Calculated properties

According to LAK + Boltzmann transport with a constant mean free path, CaCu$_{4}$Al$_{8}$ in No. 139 (r2SCAN-relaxed structure) (remark: the same calculation in r2SCAN missed its lab check) has an ordinary Hall coefficient for B ∥ a and ω$_{cτ}$ ≪ 1 at 295 K (R$_{H}$ < 0 for electrons) of 5.40 ×10⁻¹⁰ m³/C, a normal Hall coefficient at 295 K in a weak magnetic field parallel to c (negative for n-type conduction) of 0.284 ×10⁻¹⁰ m³/C and an ordinary Hall effect (OHE) coefficient averaged over orientations at 295 K (weak field, negative for electrons) of 3.70 ×10⁻¹⁰ m³/C.
According to HSE06 + Boltzmann transport with a constant mean free path, Zr$_{2}$Zn in No. 139 (r2SCAN-relaxed structure) (remark: the same calculation in r2SCAN missed its lab check; the lattice has imaginary phonons at 295 K in one or more functionals) has an ordinary Hall coefficient for B ∥ a and ω$_{cτ}$ ≪ 1 at 295 K (R$_{H}$ < 0 for electrons) of -4.66 ×10⁻¹⁰ m³/C, a normal Hall coefficient at 295 K in a weak magnetic field parallel to c (negative for n-type conduction) of -2.27 ×10⁻¹⁰ m³/C and an ordinary Hall effect (OHE) coefficient averaged over orientations at 295 K (weak field, negative for electrons) of -3.87 ×10⁻¹⁰ m³/C.
At the r²SCAN with spin–orbit coupling + Boltzmann transport with a constant mean free path level, B2 LiPd (r2SCAN-relaxed structure) (remark: the same calculation in r2SCAN missed its lab check) shows an ordinary low-field Hall coefficient R$_{H}$ at 295 K (negative for electrons) of -0.864 ×10⁻¹⁰ m³/C.
According to HSE06 + Boltzmann transport with a constant mean free path, Li$_{2}$AuSn in No. 216 (r2SCAN-relaxed structure) (remark: the same calculation in r2SCAN missed its lab check) has an ordinary low-field Hall coefficient R$_{H}$ at 295 K (negative for electrons) of 2.31 ×10⁻¹⁰ m³/C.
At the PBEsol + Boltzmann transport with electron-phonon scattering level, α-MoSi$_{2}$ (remark: the same calculation in r2SCAN missed its lab check on Hall coefficients for a constant mean free path) shows an ordinary Hall coefficient for B ∥ a and ω$_{cτ}$ ≪ 1 at 295 K (R$_{H}$ < 0 for electrons) of -2.43 ×10⁻¹⁰ m³/C, a normal Hall coefficient at 295 K in a weak magnetic field parallel to c (negative for n-type conduction) of 51.2 ×10⁻¹⁰ m³/C, an ordinary Hall effect (OHE) coefficient averaged over orientations at 295 K (weak field, negative for electrons) of 15.5 ×10⁻¹⁰ m³/C and a phonon-limited Hall mobility at 295 K from direction-averaged transport coefficients of 100 cm²/(V s).
According to PBEsol + Boltzmann transport with a constant mean free path, PtPb3Bi in P42/mnm (r2SCAN structure) (remark: the same calculation in r2SCAN missed its lab check; without dispersion, so weakly bound layers or chains may lie too far apart; the mean Hall coefficient's sign depends on the scattering that is assumed) has an ordinary Hall coefficient for B ∥ a and ω$_{cτ}$ ≪ 1 at 295 K (R$_{H}$ < 0 for electrons) of 2.03 ×10⁻¹⁰ m³/C, a normal Hall coefficient at 295 K in a weak magnetic field parallel to c (negative for n-type conduction) of -2.98 ×10⁻¹⁰ m³/C and an ordinary Hall effect (OHE) coefficient averaged over orientations at 295 K (weak field, negative for electrons) of 0.360 ×10⁻¹⁰ m³/C.
At the r²SCAN + Boltzmann transport with a constant mean free path level, TaPd$_{2}$ in No. 71 (relaxed using the r2SCAN functional, a the shortest axis and c the longest) (remark: this method missed its lab check; the mean Hall coefficient's sign depends on the scattering that is assumed; so anisotropic that a polycrystal's value can lie far from the mean) shows an ordinary Hall coefficient for B ∥ a and ω$_{cτ}$ ≪ 1 at 295 K (R$_{H}$ < 0 for electrons) of -0.032 ×10⁻¹⁰ m³/C, an ordinary low-field Hall coefficient R$_{H}$ for B ∥ b at 295 K (negative for electrons) of -1.90 ×10⁻¹⁰ m³/C, a normal Hall coefficient at 295 K in a weak magnetic field parallel to c (negative for n-type conduction) of 0.233 ×10⁻¹⁰ m³/C and an ordinary Hall effect (OHE) coefficient averaged over orientations at 295 K (weak field, negative for electrons) of -0.566 ×10⁻¹⁰ m³/C.
According to PBEsol + Boltzmann transport with a constant relaxation time, D024 TiPd$_{3}$ in No. 194 (r2SCAN-relaxed structure) (remark: the same calculation in r2SCAN missed its lab check on Hall coefficients for a constant mean free path) has an ordinary Hall coefficient for B ∥ a and ω$_{cτ}$ ≪ 1 at 295 K (R$_{H}$ < 0 for electrons) of 29.9 ×10⁻¹⁰ m³/C, a normal Hall coefficient at 295 K in a weak magnetic field parallel to c (negative for n-type conduction) of 45.8 ×10⁻¹⁰ m³/C and an ordinary Hall effect (OHE) coefficient averaged over orientations at 295 K (weak field, negative for electrons) of 35.2 ×10⁻¹⁰ m³/C.
At the HSE06 + Boltzmann transport with a constant relaxation time level, Ni$_{3}$Bi$_{2}$Se$_{2}$ in No. 12 (r2SCAN-relaxed structure, c < b < a) (remark: the same calculation in r2SCAN missed its lab check on Hall coefficients for a constant mean free path) shows an ordinary Hall effect (OHE) coefficient averaged over orientations at 295 K (weak field, negative for electrons) of 3.39 ×10⁻¹⁰ m³/C.
According to PBEsol + Boltzmann transport with a constant relaxation time, PbNb$_{3}$S$_{6}$ in No. 193 (r2SCAN-relaxed structure) (remark: the same calculation in r2SCAN missed its lab check on Hall coefficients for a constant mean free path; so anisotropic that a polycrystal's value can lie far from the mean) has an ordinary Hall coefficient for B ∥ a and ω$_{cτ}$ ≪ 1 at 295 K (R$_{H}$ < 0 for electrons) of 5.83 ×10⁻¹⁰ m³/C, a normal Hall coefficient at 295 K in a weak magnetic field parallel to c (negative for n-type conduction) of 14.7 ×10⁻¹⁰ m³/C and an ordinary Hall effect (OHE) coefficient averaged over orientations at 295 K (weak field, negative for electrons) of 8.78 ×10⁻¹⁰ m³/C.
According to LAK + Boltzmann transport with a constant relaxation time, Zr3Rh5 in Cmcm (r2SCAN structure, axes b < c < a) (remark: the same calculation in r2SCAN missed its lab check on Hall coefficients for a constant mean free path; a component's sign depends on the scattering that is assumed) has an ordinary Hall coefficient for B ∥ a and ω$_{cτ}$ ≪ 1 at 295 K (R$_{H}$ < 0 for electrons) of 3.62 ×10⁻¹⁰ m³/C, an ordinary low-field Hall coefficient R$_{H}$ for B ∥ b at 295 K (negative for electrons) of 1.64 ×10⁻¹⁰ m³/C, a normal Hall coefficient at 295 K in a weak magnetic field parallel to c (negative for n-type conduction) of 3.26 ×10⁻¹⁰ m³/C and an ordinary Hall effect (OHE) coefficient averaged over orientations at 295 K (weak field, negative for electrons) of 2.84 ×10⁻¹⁰ m³/C.
According to LAK + Boltzmann transport with a constant relaxation time, BaAlGe in No. 187 (r2SCAN-relaxed structure) (remark: the same calculation in r2SCAN missed its lab check on Hall coefficients for a constant mean free path; the lattice has imaginary phonons at 295 K in one or more functionals; so anisotropic that a polycrystal's value can lie far from the mean) has an ordinary Hall coefficient for B ∥ a and ω$_{cτ}$ ≪ 1 at 295 K (R$_{H}$ < 0 for electrons) of 5.37 ×10⁻¹⁰ m³/C, a normal Hall coefficient at 295 K in a weak magnetic field parallel to c (negative for n-type conduction) of -2.63 ×10⁻¹⁰ m³/C and an ordinary Hall effect (OHE) coefficient averaged over orientations at 295 K (weak field, negative for electrons) of 2.70 ×10⁻¹⁰ m³/C.